Computed values

Crystal & System & Theory & Remark & Result \\
\hline
N-vacancy–2H complex near the interface of a Si3N4 overlayer on Si(001) & 2.1 Å into the amorphous Si3N4 from interface 1 & DFT (r2SCAN) & one site in one model; includes a wider rearrangement of the stack; the defect moves or rebonds away from this site; not checked against measurements & binding energy (positive if bound) relative to 2 free H atoms (charge -1 before and after) 7.55 eV \\
clean (001) surface of monoclinic ZrO2 & ordered monolayer of the alcohol C18H38O (R-OH → RO* + H*, R = octadecyl, H* on a surface anion), 2.48 molecules per nm², 2 per cell & optB88-vdW on rev-vdW-DF2 geometries & this kind of calculation missed its lab check; such changes were mostly too negative; the surface may rebuild to a lower form & change in work function on coating (the step in the vacuum level, with no band bending) -1.13 eV \\
homogeneous gas reaction Pt(CH3)2(CO)2 + OH → Pt(CH2)(CH3)(CO)2 + H2O (abstraction route) & - & transition-state theory with Eckart tunneling on r²SCAN-D4//ωB97X-D3(BJ) & not checked against measurements; overstated, as the saddle lies below the reactants & log10 of the rate constant in cm³ molecule⁻¹ s⁻¹ (100 °C, high-pressure limit) -9.7; log10 of the rate constant in cm³ molecule⁻¹ s⁻¹ (200 °C, high-pressure limit) -10.2; log10 of the rate constant in cm³ molecule⁻¹ s⁻¹ (300 °C, high-pressure limit) -10.5; log10 of the rate constant in cm³ molecule⁻¹ s⁻¹ (400 °C, high-pressure limit) -10.8 \\
reaction ScCp3* → Sc(cyclo[CCHCHCHCH])Cp2* + H* on Al/Sc-terminated Al3Sc(111) precovered with 15.3 Al per nm² & 2.03 nm² cell & harmonic transition-state theory on r²SCAN+rVV10//rev-vdW-DF2 & the same calculation in rev-vdW-DF2 missed its lab check on clean surfaces' barriers; the barrier may be too high, as the path starts above the reactants' lowest state; the surface itself rearranges; a lower path, on which other bonds change too, may exist; the barrier may be too low, as DFT didn't follow the whole path; may be too fast, as any rise to the separated fragments isn't counted & log10 of the reaction probability per collision from the gas (300 °C) -4.2 \\